barium dititanate (BaTi2O5) (space group Pnma), -0.8% uniaxial strain along [010] by r²SCAN => effective mass of electrons 1.98 m0
TaSbO5 (space group Pmc21) by WC => effective mass of electrons 0.51 m0
Sc2GaAlN4 (space group I-4) by r2SCAN-L => effective mass of electrons 1.83 m0
rhombohedral aluminum carbide, +1.2% shear strain between [1-100] and [11-20] by mBJ (remark: doubtful) => effective mass of electrons 0.39 m0